When an isolated V solute atom in cubic ordered InSb$_{0.125}$As$_{0.875}$ (F$\bar{4}$3m) is calculated with r2SCAN+rVV10 (remark: it replaces In; with a chemical potential of -0.4 eV for the replaced atom), the E$_{sol}$ relative to the pure solute element is 0.23 eV.
We ran r2SCAN on the (001) surface of BaPd4B (Pnma) (ending in Pd over Ba) and found that its Pd surface-atom displacement along the outward normal, referenced to the slab center is -0.16 Å.
When the (11$\bar{2}$0) hexagonal antiperovskite Ba$_{3}$SbN surface (outermost layer Ba, subsurface BaSbN) is calculated with r2SCAN+rVV10, the onset of empty surface states below the bulk CB edge is 0.77 eV and the isotropic part of the surface stress tensor (positive for tension) is -0.1 N/m.
We ran r2SCAN on the (100) tetragonal Sr$_{3}$AlO$_{4}$F surface (I4/mcm) (outermost layer Sr, subsurface 2 O) (remark: The ionisation energy lies outside the usual range, so it may be wrong; The electron affinity lies outside the usual range, so it may be wrong) and found that its Sr surface-atom displacement along the outward normal, referenced to the slab center is -0.26 Å.
We ran r2SCAN+rVV10 with HSE06 band edges on interstitial Bi in BiPS4 (Ibca) (in the growth that favours it most) (remark: further charges may be stable; From another starting structure this defect rearranged the whole cell, so a lower form exists, its energies are upper limits, and its levels may be wrong) and found that its charge-state +3 formation energy (E$_{F}$ at the VB maximum) is -3.38 eV and its charge-state +1 formation energy (E$_{F}$ at the VB maximum) is -0.06 eV.
We ran r2SCAN on the (10-11) surface of Ba3Rh2RuO9 (R3m) (ending in BaO over Ba, O, 2 O and Rh) and found that its WF is 2.88 eV.
We ran r2SCAN with HSE06 band edges on a substitutional Sb impurity at the Te site in rhombohedral In$_{6}$TeO$_{12}$ (R$\bar{3}$) (at the allowed chemical potentials that minimize its formation energy) and found that its charge-state +1 formation energy (E$_{F}$ at the VB maximum) is 1.77 eV, its charge-state 0 formation energy (E$_{F}$ at the VB maximum) is 1.84 eV and its charge-state -1 formation energy (E$_{F}$ at the VB maximum) is 2.75 eV.
We ran HSE06 on the (110) antiperovskite Ca$_{3}$PbO surface (outermost layer half a plane of Ca, subsurface CaPbO, from the bulk band edges) and found that its conduction band minimum below the vacuum level is 1.46 eV.
When the (111) cubic Ru$_{3}$Sn$_{7}$ surface (Im$\bar{3}$m) (outermost layer Sn, subsurface Ru$_{3}$Sn$_{3}$) is calculated with r2SCAN, the γ$_{surf}$ is 1.01 J m⁻².
When a random solid solution of In$_{0.25}$Sc$_{0.75}$NbO$_{4}$ (P2/c) is calculated with r2SCAN, the average nearest-neighbor distance d(Sc–O) is 2.12 Å and the average nearest-neighbor distance d(In–O) is 2.16 Å.
When the (110) tetragonal Ti$_{2}$MoSn surface (P4/mmm) (outermost layer Ti$_{2}$MoSn, subsurface Ti$_{2}$MoSn) is calculated with r2SCAN, the γ$_{surf}$ is 1.66 J m⁻².
We ran r2SCAN+rVV10 on a neutral In vacancy defect in tetragonal ordered In$_{0.75}$Al$_{0.25}$Sb (I$\bar{4}$2m) (Wyckoff 4d, x = 0, y = 0.5, z = 0.25, indium-rich growth conditions) and found that its unrelaxed formation energy E$_{f}$ is 3.46 eV.